DFT (r2SCAN) run on amorphous InGaZnO4 quenched at 270 K/ps, O atom (bonded to 2 In and 2 Zn; 3.59 Å from the defect) at an O vacancy holding one H (charge +1; as H on metal; the missing O was bonded to 1 In and 3 Zn; nearest metals Zn at 1.9 Å, Zn at 2.3 Å, In at 2.6 Å, Zn at 2.9 Å and Ga at 3.2 Å) (remark: not checked against measurements; a learned potential made the glass; includes a lasting rearrangement of the glass; without the cell's charged background, about 0.2 eV higher per unit of positive charge; with the core hole its sign may differ) finished: O 1s binding energy shift without final-state effects, relative to the O average in the defect-free film = -0.11 eV, initial-state O 1s core-level binding energy shift relative to the same atom in the defect-free structure = -0.12 eV